Simulation summary

Formula  Space group  Case  Theory  Result
cubic AcNiAl  P2₁3  -  r²SCAN  adsorption energy of H by r2SCAN -0.833 eV; adsorption energy of CO by r2SCAN -2.20 eV
(001)-oriented tetragonal MgTiGa₂ surface  P4/mmm  slab: large  r²SCAN  adsorption energy of H by r2SCAN -0.34 eV; adsorption energy of OH by r2SCAN -1.902 eV; adsorption energy of H less that of OH by r2SCAN 1.57 eV
(001)-oriented tetragonal Mn₅GeB₂ surface  I4/mcm  -  r²SCAN  adsorption energy of H by r2SCAN -0.49 eV; adsorption energy of N by r2SCAN -1.55 eV; adsorption energy of H less that of N by r2SCAN 1.06 eV
orthorhombic TaRhSi  Pnma  -  r²SCAN  adsorption energy of H by r2SCAN -0.88 eV; adsorption energy of H less that of OH by r2SCAN 0.69 eV
(100)-oriented cubic Ti₂C surface  -  -  r²SCAN  adsorption energy of H by r2SCAN -1.106 eV
(109)-oriented tetragonal Fe₅Ni₄ surface  I4/mmm  slab: large  r²SCAN  adsorption energy of H by r2SCAN -0.74 eV; adsorption energy of CO by r2SCAN -1.697 eV; adsorption energy of H less that of CO by r2SCAN 0.96 eV
UNi2Si2  I4/mmm  (103) surface  r²SCAN  adsorption energy of H by r2SCAN -0.437 eV; adsorption energy of CO by r2SCAN -1.41 eV; adsorption energy of H less that of CO by r2SCAN 0.97 eV
(130)-oriented orthorhombic Nb₄SiC₂ surface  Cmcm  -  r²SCAN  adsorption energy of H by r2SCAN -1.24 eV